Computed values

formula & case & method & N-N distance in the transition state (breaking bond) [Å] & magnitude of the transition state's imaginary frequency (rigid slab) [cm-1] & net Bader charge on the adsorbate in the transition state [e] & zero-point correction to the forward barrier [eV] \\
\hline
reaction N2H4* → 2 NH2* on Rh(111) precovered with 1.9 (MeCp) per nm² & A = 1.57 nm² & rev-vdW-DF2 & 1.93 & 299 & -0.09 & -0.11 \\